First-principles data

Calculations on Co5Hg in Cmmm with MACE-MPA-0 (machine-learned potential) yield a cell volume per atom of 12.6 Å^3/atom.
With DFT (PBEsol), we obtain for InGaAl2Sb4 in P222 a cell volume per atom of 23.9 Å^3/atom.
Calculations on BaVMnP2 in I-4m2 (biaxial ε∥ = -2.25%, (001) plane) with DFT (PBEsol) yield an out-of-plane strain ε⊥ for the (001) orientation of 2.240 %.
Calculations on Sn3MgS4 in Pm-3m with DFT-LDA yield a cell volume per atom of 21.9 Å^3/atom.
Calculations on HfSb in P213 with WC yield a density of states within about 0.2 eV of the Fermi energy of 0.368 states/eV per atom.
With MACE-MPA-0 (machine-learned potential), we obtain for CaFeIrGe2 in I-4m2 (+1.5% biaxial strain in the (100) plane) a cell volume per atom of 17.9 Å^3/atom.
Calculations on Cs4RbKBi2 in P-6 with r2SCAN meta-GGA yield an energy per atom referenced to the P-6m2 atomic arrangement of -1.109 meV atom⁻¹.
Calculations on AlTeS in P21/c with r2SCAN meta-GGA yield a cell volume per atom of 23.3 Å^3/atom.
With HSE06 hybrid DFT, we obtain for AuSi4Sb2 in C2/m (biaxial ε∥ = +1%, (001) plane) a cell volume per atom of 21.8 Å^3/atom.
With r2SCAN-L, we obtain for Co2NiCu2 in R-3m a net magnetic moment μ of 0.80 μ_B/atom.
Calculations on La2Zr2O7 in Fd-3m (-1.2% biaxial strain in the (111) plane) with HSE06 hybrid DFT (remark: doubtful) yield a direction-averaged hole mass mh (harmonic mean) of 0.798 mₑ.
With r2SCAN meta-GGA, we obtain for Pd5Ag2As in I4/mmm a heat of formation of -0.15 eV atom⁻¹.
Calculations on Ti3Se5 in C2/c (uniaxial [010] strain of +1.2%) with PET-OMat-S (machine-learned potential) yield a cell volume per atom of 21.2 Å^3/atom.
With PET-OMat-S (machine-learned potential), we obtain for BaEu4Y4 in I4/mmm a cell volume per atom of 38.1 Å^3/atom.
With r2SCAN+D3(BJ), we obtain for C4H6N4O3S2 in P-1 (at 2 gigapascals) an effective mass of electrons of 2.63 mₑ.
Calculations on Ni2CoTaO6 in R3 with DFT (PBEsol) yield a cell volume per atom of 10.0 Å^3/atom.
Calculations on Ca2Co2SiN in Immm with r2SCAN meta-GGA yield a heat of formation of -0.63 eV atom⁻¹.
Calculations on BaFeS2O8 in P-3m1 (+0.75% uniaxial strain along [0001]) with HSE06 hybrid DFT yield a unit cell dimension a of 5.210 Å, a c of 7.499 Å, a crystallographic density Dx of 3.630 g/cc, a mean distance to the closest neighbouring atom of 1.641 Å, a shortest Ba–neighbor distance in the first coordination shell of 2.878 Å and a maximum first-shell Ba–neighbour separation r_max of 3.041 Å.
With rev-vdW-DF2, we obtain for PbS3 in P21/m (remark: doubtful: the gap is so narrow that the bands may be crossed or inverted) a calculated VBM–CBM gap of 0.13 eV.
With MACE-MPA-0 (machine-learned potential), we obtain for In4GaSb2As3 in Cm (biaxial ε∥ = +0.5%, (100) plane) an E_strain of 0.416 meV atom⁻¹ and an average in-plane stress (σxx + σyy)/2 (tensile > 0) of 0.430 GPa.
Calculations on Cs2TiBr4I2 in Immm with r2SCAN meta-GGA (remark: doubtful) yield an effective mass of electrons of 2.11 mₑ.
With BEEF-vdW, we obtain for Fe3Pd in P2/m a net magnetic moment μ of 2.14 μ_B/atom.
Calculations on B4 MgS with TASK yield a calculated minimum direct energy gap of 6.034 eV.
With PET-OMat-S (machine-learned potential), we obtain for Nb4Mn3Fe in Pmmm (+1.6% biaxial strain in (010), no Poisson relaxation) an E_strain of 9.523 meV atom⁻¹ and an average in-plane stress (σxx + σyy)/2 (tensile > 0) of 6.407 GPa.
With WC, we obtain for CuAl2-type FeSn2 (+3% [100]/[001] shear strain) a calculated VBM–CBM gap of 0.00 eV.
Calculations on ZrPtGe in Pnma (-0.5% biaxial strain in the (001) plane) with TASK yield a calculated VBM–CBM gap of 0.00 eV.
With r2SCAN meta-GGA, we obtain for TaCu3 in Fm-3m a density of states within about 0.2 eV of the Fermi energy of 0.356 states/eV per atom and a mean magnitude of the group velocity on the Fermi surface of 4.756 10⁵ m/s.
With MS-PBEl, we obtain for Ba2Fe2O5 in P4/mmm (AFM ↑↑↓↓) (remark: doubtful) an energy referenced to the calculation started from parallel spins of -54.46 meV per Fe atom.
Calculations on wurtzite MgTe with DFT-LDA yield a lowest optical phonon frequency at Γ (imaginary shown as negative) of 38.46 cm-1.
Calculations on ordered NiZr0.5Ti0.5 in C2/m (at 2.5 gigapascals) with v2-sregTM yield a density of states within about 0.2 eV of the Fermi energy of 0.619 states/eV per atom.
With optB88-vdW, we obtain for PtFePdNi in P2/m (remark: doubtful: it includes the strain energy of another functional's geometry) a heat of formation of -0.03 eV atom⁻¹.
With DFT (PBEsol), we obtain for B-type Y2O3 (at 10 gigapascals) an optical transition energy (median) of 9.069 eV.